First-principles data

Nitrogen at the oxygen position (N_O) in beta-Sr2SiO4 (space group P2_1/c, #14) (site 4e at 0.29 0.0 0.57) was studied in HSE06, where its zero phonon line (electron capture at charge 0) equals 3.37 eV, its relaxation energy (electron capture at charge 0) equals 1.39 eV, its mean phonon energy (electron capture at charge 0) equals 64 meV, its lower bound on the Huang Rhys factor (electron capture at charge 0) equals 21.9, its classical barrier to nonradiative capture (electron capture at charge 0) equals 0.70 eV and its emission peak if radiative (electron capture at charge 0) equals 1.97 eV.